We ran PBE+D3(BJ) on GaIn$_{2}$Te$_{4}$ (#156) and found that its density of states within about 0.2 eV of the Fermi level is 0.470 states/eV per atom.
We ran PBE on the (001) surface plane of PdTeSe (#12) (film 17.3 angstroms in thickness) and found that its density of states within about 0.2 eV of the Fermi level is 0.356 states/eV per atom.